Compound  Case  Theory  Shortest bond from adsorbate In to surface C [angstrom]
InMe3 adsorbed on bare TaC(100)  coverage 0.78 per nm², intact  rev-vdW-DF2  2.37